First-principles data

formula & space group & case & functional & remark & result \\
\hline
bixbyite In$_2$O$_3$ & No. 206 & (Ti$_{In}$–N$_{O}$) defect complex, charge +3, spin 1/2, on the In site with 6 O at a mean 2.19 Å, about C1 symmetry, nucleus: O with 4 In at 2.09 to 2.30 Å, 3.24 Å from the atom with the most spin & hybrid DFT (HSE06) & - & ¹⁷O hyperfine coupling (A$_{xx}$ + A$_{yy}$ + A$_{zz}$)/3 -2.46 MHz; axial component of the ¹⁷O hyperfine tensor, (A∥ − A$_{iso}$)/2 -2.01 MHz; ¹⁷O C$_Q$ -1.89 MHz; η 0.82; spin density integrated over the atom's Voronoi cell 0.011 electrons; PAW-sphere p spin population of the atom 0.009 electrons \\
m-ZrO$_2$ & - & (Si$_{Zr}$–Cl$_{O}$) defect complex, charge 0, spin 1/2, on the O site with 3 Zr at a mean 2.09 Å, about C1 symmetry, nucleus: O with 4 Zr at 2.12 to 2.31 Å, 2.12 Å from the atom with the most spin & DD-PBE0 on HSE06 geometries & this charge is never the stable one & ¹⁷O hyperfine coupling (A$_{xx}$ + A$_{yy}$ + A$_{zz}$)/3 1.22 MHz; axial component of the ¹⁷O hyperfine tensor, (A∥ − A$_{iso}$)/2 -6.40 MHz; ¹⁷O C$_Q$ 0.28 MHz; spin density integrated over the atom's Voronoi cell 0.073 electrons \\
α-quartz SiO2 & P3221 & Hf on Si's site next to S on O's site, charge +1, spin 1/2, about C1 symmetry, nucleus: O with 1 Si at 1.61 Å and 1 Hf at 1.89 Å, 2.9 Å from the atom with the most spin & DD-PBE0 on HSE06 geometries & - & ¹⁷O hyperfine coupling (A$_{xx}$ + A$_{yy}$ + A$_{zz}$)/3 -4.65 MHz; axial component of the ¹⁷O hyperfine tensor, (A∥ − A$_{iso}$)/2 -2.59 MHz; ¹⁷O C$_Q$ -3.01 MHz; spin density integrated over the atom's Voronoi cell 0.015 electrons \\
MgO & No. 225 & (Ti$_{Mg}$–F$_{O}$) defect complex, charge 0, spin 3/2, about Cs symmetry, nucleus: O with 5 Mg at 2.05 to 2.11 Å and 1 Ti at 2.23 Å, 2.23 Å from the atom with the most spin & DD-PBE0 on HSE06 geometries & - & ¹⁷O hyperfine coupling (A$_{xx}$ + A$_{yy}$ + A$_{zz}$)/3 -1.69 MHz; axial component of the ¹⁷O hyperfine tensor, (A∥ − A$_{iso}$)/2 0.66 MHz; ¹⁷O C$_Q$ -0.25 MHz; spin density integrated over the atom's Voronoi cell 0.043 electrons \\
β-Ga$_2$O$_3$ & - & (Li$_{Ga}$–Fe$_{Ga}$) defect complex, charge -2, spin 5/2, on the Ga site with 6 O at a mean 2.00 Å and the Ga site with 6 O at a mean 2.00 Å, about C1 symmetry, nucleus: O with 1 Ga at 1.79 Å, 1 Fe at 1.86 Å and 1 Li at 2.06 Å, 1.86 Å from the atom with the most spin & PBEsol on HSE06 geometries & - & ¹⁷O hyperfine coupling (A$_{xx}$ + A$_{yy}$ + A$_{zz}$)/3 -14.4 MHz; axial component of the ¹⁷O hyperfine tensor, (A∥ − A$_{iso}$)/2 -1.54 MHz; ¹⁷O C$_Q$ -3.82 MHz; spin density integrated over the atom's Voronoi cell 0.283 electrons \\
cubic Y2O3 & Ia-3 & Al on Y's site next to N on O's site, charge 0, spin 1/2, on the Y site with 6 O at a mean 2.28 Å, about C1 symmetry, nucleus: O with 4 Y at 2.23 to 2.34 Å, 3.14 Å from the atom with the most spin & PBEsol on HSE06 geometries & - & ¹⁷O hyperfine coupling (A$_{xx}$ + A$_{yy}$ + A$_{zz}$)/3 -5.75 MHz; axial component of the ¹⁷O hyperfine tensor, (A∥ − A$_{iso}$)/2 -4.19 MHz; ¹⁷O C$_Q$ 0.84 MHz; spin density integrated over the atom's Voronoi cell 0.027 electrons \\
baddeleyite-type HfO$_2$ & - & (Si$_{Hf}$–Lu$_{Hf}$) defect complex, charge 0, spin 1/2, about C1 symmetry, nucleus: O with 3 Hf at 2.05 to 2.12 Å, 2.72 Å from the atom with the most spin & PBEsol on HSE06 geometries & a lower, rearranged state exists & ¹⁷O hyperfine coupling (A$_{xx}$ + A$_{yy}$ + A$_{zz}$)/3 -2.62 MHz; axial component of the ¹⁷O hyperfine tensor, (A∥ − A$_{iso}$)/2 -3.65 MHz; ¹⁷O C$_Q$ -0.50 MHz; spin density integrated over the atom's Voronoi cell 0.022 electrons \\
theta-Al2O3 & C2/m & Si on Al's site next to a vacancy of O, charge 0, spin 1/2, on the Al site with 4 O at a mean 1.77 Å and the O site with 3 Al at a mean 1.79 Å, about C1 symmetry, nucleus: O with 1 Si at 1.70 Å and 2 Al at 1.88 to 1.94 Å, 4.27 Å from the atom with the most spin & r²SCAN on HSE06 geometries & in a test radical the isotropic part was over 25% off the all-electron value & ¹⁷O hyperfine coupling (A$_{xx}$ + A$_{yy}$ + A$_{zz}$)/3 -47.5 MHz; axial component of the ¹⁷O hyperfine tensor, (A∥ − A$_{iso}$)/2 -5.05 MHz \\